evGW@r²SCAN gives monoclinic Ag₂HgCl₂Br₂ (C2) (+2.25% shear strain between [001] and [010]) a calculated band-gap energy of 3.59 eV.